r2SCAN meta-GGA predicts that Mn4Co8Ga3As (R-3m) has a bulk modulus of 198 GPa. r2SCAN meta-GGA predicts that Y2Ir2Ga (Immm) has a bulk modulus of 133 GPa. r2SCAN+rVV10 gives Cu3AuGa4Te8 (P1) a bulk modulus of 58 GPa. r2SCAN+U gives Sr7YCu8O16 (I4/mmm) a bulk modulus of 126 GPa. DFT-LDA gives MnP-type PdGe a bulk modulus of 156 GPa. r2SCAN meta-GGA predicts that Ra3WN4 (Pbca) has a bulk modulus of 46 GPa. r2SCAN+rVV10 predicts that BaSrAu2Bi2 (P-3m1) has a bulk modulus of 48 GPa. r2SCAN meta-GGA predicts that Hf6NiSb2 (P-62m) has a bulk modulus of 133 GPa. r2SCAN+rVV10 predicts that RbNaTe5 (Cm) has a bulk modulus of 16 GPa. r2SCAN meta-GGA gives NbPd2Pt (I4/mmm) a bulk modulus of 234 GPa. r2SCAN meta-GGA gives BaZrGe3O9 (P-6c2) a bulk modulus of 96 GPa. r2SCAN+rVV10 gives RhTe2 (Pa-3) a bulk modulus of 109 GPa. r2SCAN meta-GGA gives Tm2Ir2Cu (Immm) a bulk modulus of 142 GPa. r2SCAN meta-GGA gives Ba19In9N9 (C2/m) a bulk modulus of 26 GPa. r2SCAN meta-GGA predicts that Ba3ZnNb2O9 (P-3m1) has a bulk modulus of 148 GPa. r2SCAN meta-GGA gives TlYP2Se6 (P2_1) a bulk modulus of 24 GPa. r2SCAN+rVV10 gives HgCdSe2 (P-421m) a bulk modulus of 36 GPa. r2SCAN+rVV10 predicts that Cs2(OH)Cl (P2_1/m) has a bulk modulus of 18 GPa. r2SCAN+rVV10 gives MgAsSe3 (C2/m) a bulk modulus of 28 GPa. r2SCAN meta-GGA gives MnPd12Cu6 (R-3) a bulk modulus of 172 GPa. r2SCAN meta-GGA predicts that K4BaNb5O15 (C2/m) has a bulk modulus of 193 GPa. r2SCAN meta-GGA gives TiRh2Sn2 (P-3m1) a bulk modulus of 151 GPa. r2SCAN+rVV10 gives Ni3Bi2S2 (C2/m) a bulk modulus of 74 GPa. r2SCAN meta-GGA gives Rh3Cu2Sb (P-3m1) a bulk modulus of 201 GPa. r2SCAN meta-GGA predicts that TiTa3 (Fm-3m) has a bulk modulus of 168 GPa. r2SCAN meta-GGA gives HfOS (P4/nmm) a bulk modulus of 187 GPa. r2SCAN+D4 gives ErPSe4 (P-1) a bulk modulus of 20 GPa. r2SCAN meta-GGA predicts that SmFe4Co (P-6m2) has a bulk modulus of 125 GPa. r2SCAN+rVV10 predicts that La2Zn5Al (Amm2) has a bulk modulus of 71 GPa. r2SCAN+rVV10 predicts that K2PtTe2 (Immm) has a bulk modulus of 28 GPa. r2SCAN+U predicts that Al2VO4 (Imma) has a bulk modulus of 216 GPa. r2SCAN meta-GGA predicts that Ga(IO3)3 (P6_3) has a bulk modulus of 37 GPa.